| compound | method | remark | result |
|---|---|---|---|
| Ti3InN(100)/cubic germanium telluride (100) stack | r2SCAN+rVV10 | this method failed a lab check: work of separation | ideal work of separation 1.94 J/m^2 |
| nickel nitride (0001)/hexaindium heptasulfide (001) stack | r2SCAN+rVV10 | this method failed a lab check: work of separation | ideal work of separation 1.78 J/m^2 |
| barium(110) bonded to N-ended ditantalum nitride (−12−11) | r2SCAN+rVV10 | - | ideal work of separation 1.59 J/m^2; work of adhesion W_ad (at most 2γ_metal) 0.798 J/m^2; contact angle (CA) 0 degrees; interfacial distance 1.79 Å |
| molybdenum(100)/titanium disilicide (010) (Cmcm) stack | r2SCAN+rVV10 | - | ideal work of separation 4.80 J/m^2; minimum atom–atom distance between film and substrate 2.44 Å; work function of Mo minus that of TiSi2 -1.42 eV |
| barium orthotitanate (010)/barium ditelluride (101) stack | r2SCAN+rVV10 | - | ideal work of separation 0.753 J/m^2; minimum atom–atom distance between film and substrate 2.53 Å; dipole-induced potential shift at the interface -1.61 eV |
| magnesium(10-10)/tantalum carbide (100) stack | r2SCAN+rVV10 | - | ideal work of separation 1.65 J/m^2; minimum atom–atom distance between film and substrate 2.18 Å; work function of Mg minus that of TaC -0.0230 eV |
| lanthanum niobate (010)/Lu2WO6(100) stack | r2SCAN+rVV10 | - | ideal work of separation 1.54 J/m^2; minimum atom–atom distance between film and substrate 2.13 Å; dipole-induced potential shift at the interface 0.282 eV |
| magnesium antimonate (001)/calcium tungstate (101) stack | r2SCAN+rVV10 | - | ideal work of separation 1.19 J/m^2; minimum atom–atom distance between film and substrate 2.06 Å; dipole-induced potential shift at the interface 1.82 eV |
| titanium aluminide (110)/copper(100) stack | r2SCAN+rVV10 | - | ideal work of separation 3.18 J/m^2; minimum atom–atom distance between film and substrate 2.41 Å; work function of TiAl minus that of Cu -0.374 eV |
| Ti2AlC(0001)/sodium iodide (100) stack, coincidence cell 2 | r2SCAN+rVV10 | this method failed a lab check: work of separation | ideal work of separation 0.925 J/m^2 |
| Fm-3m MgO(100) on P4/nmm AgLaOS(102) | r2SCAN+rVV10 | - | ideal work of separation 0.824 J/m^2; minimum atom–atom distance between film and substrate 2.06 Å; dipole-induced potential shift at the interface -0.634 eV |
| iridium(001) bonded to β-gallia-type gallium oxide (100) | r2SCAN+rVV10 | this method failed a lab check: a work of adhesion's change between two substrates | ideal work of separation 1.16 J/m^2; work of adhesion W_ad (at most 2γ_metal) 1.16 J/m^2; contact angle (CA) 132 degrees |